Calculated properties

Crystal	Symmetry	System	Method	Remark	Result
ZrSnSe4	P-4m2	-	PBE	doubtful: it includes the strain energy of another functional's geometry	ΔEf -0.6 eV/atom
calcium digermanide	P6_3mc	-	PBEsol	-	volume 23 A^3/atom
BaSrO2	R-3m	-	HSEsol	-	calculated band gap Eg 3.9 eV
Li9Tb2Co3As7	P-6	-	PBE	-	volume 15 A^3/atom
cristobalite-type boron phosphate	I-4	+0.75% biaxial strain in the (001) plane	r2SCAN	-	lowest optical phonon frequency at Γ (imaginary shown as negative) 232.7 cm^-1
6H-silicon carbide	P6_3mc	+1.5% biaxial strain in the (0001) plane, other dimensions held	SevenNet-l3i5 (machine-learned potential)	-	E_strained − E_unstrained 7.611 meV per atom; mean in-plane stress (negative in compression) 7.541 GPa
lead hafnate	Pm-3m	on the lattice of PbTiO3	PBE	-	average nearest-neighbor distance 2.147 Å; ⟨dNN⟩ (Hf site, 6-fold coordination) 1.983 Å
tetragonal zirconia	-	+1.6% uniaxial strain along [100], other dimensions held	PET-OMAD-S (machine-learned potential)	-	E_strained − E_unstrained 3.103 meV per atom; uniaxial stress (tension positive) 5.550 GPa
Pt2HgTe3	P-3m1	-	LAK	-	electronic density of states near the Fermi level (within about 0.4 eV) 0.224 states/eV per atom
ordered Al0.25Ga0.75P	P-43m	+2.4% biaxial strain in the (001) plane	PBE	doubtful	electron effective mass m* 0.32 m₀
Ga5P2As2Sb	I-4m2	+3.6% biaxial strain in the (001) plane	PBEsol	-	lattice strain Δd/d0 of the (001) planes -3.402 %
ordered Ga0.125Al0.875P	Pm	-	PBEsol	-	volume 20 A^3/atom